- TaW$_2$VP$_4$ [P-6m2, hexagonal]: PET-OMat-S (machine-learned potential) lowest zone-center optical phonon frequency (negative if imaginary) 93.60 1/cm
- Ni6Ga4AlIn [I4/mmm]: r²SCAN DOS within ~0.4 eV of E$_F$ 0.421 states/eV per atom